{"formula": "MoOBr2* → MoBr2* + O* on Mo(110)", "xc": "r2SCAN+rVV10//rev-vdW-DF2", "remark": "the same calculation in rev-vdW-DF2 missed its lab check; the saddle has no imaginary mode on a rigid slab; the barrier may be too low, as DFT didn't follow the whole path", "activation barrier relative to the adsorbed reactant [eV]": 0.00}
{"formula": "the reaction CH2CHC(O)CHCCHC* → CHCHC(O)CHCCHC* + H* on Ru(0001)", "xc": "r2SCAN+rVV10//rev-vdW-DF2", "remark": "the same calculation in rev-vdW-DF2 missed its lab check", "activation barrier relative to the adsorbed reactant [eV]": 0.39}
{"formula": "step with initial state cyclo[C(O)CCHCHCCHCHCH2]* and final state CCHCHCCHCHCH2CO* on Rh (211)", "xc": "rev-vdW-DF2", "remark": "this method missed its lab check", "activation barrier relative to the adsorbed reactant [eV]": 0.31}
{"formula": "step with initial state cyclo[CCCH2CHCCCHCH2]* and final state CCHCH2CCCH2CHC* on Ir (211)", "xc": "RPBE//rev-vdW-DF2", "activation barrier relative to the adsorbed reactant [eV]": 0.93}